{"compound": "zircon-type hafnium(IV) silicate", "system": "Ti on the Hf site (TiHf), charge -2, spin 1, about Cs symmetry, nucleus: Ti with 8 O at 2.12 to 2.71 Å, part of the defect and with the most spin", "method": "PBEsol on HSE06 geometries", "remark": "not checked against measurements", "⁴⁷Ti QCC [MHz]": -44.9}
{"compound": "rutile (titanium(IV) oxide)", "system": "Mg–Al defect pair (MgTi–AlTi), charge 0, spin 1/2, about C1 symmetry, nucleus: Ti with 6 O at 1.80 to 2.11 Å, 3.93 Å from the atom with the most spin", "method": "DD-PBE0 on HSE06 geometries", "remark": "a lower, rearranged state exists; the sign means little, as η is near 1", "⁴⁷Ti QCC [MHz]": -19.2}
{"compound": "monoclinic zirconium oxide", "system": "Ti–Ga defect pair (TiZr–GaZr), charge 0, spin 1/2, about C1 symmetry, nucleus: Ti with 7 O at 1.85 to 2.48 Å, part of the defect, 1.96 Å from the atom with the most spin", "method": "HSE06", "remark": "not checked against measurements; a lower, rearranged state exists", "⁴⁷Ti QCC [MHz]": 24.3, "quadrupolar asymmetry parameter η_Q": 0.59}
{"compound": "c-indium sesquioxide", "system": "Ti–Mg defect pair (TiIn–MgIn), charge +1, spin 1/2, on the In site with 6 O at a mean 2.18 Å and the In site with 6 O at a mean 2.19 Å, about C1 symmetry, nucleus: Ti with 6 O at 1.93 to 2.06 Å, part of the defect, 1.93 Å from the atom with the most spin", "method": "HSE06", "remark": "not checked against measurements; a lower, rearranged state exists", "⁴⁷Ti QCC [MHz]": -16.5, "quadrupolar asymmetry parameter η_Q": 0.55}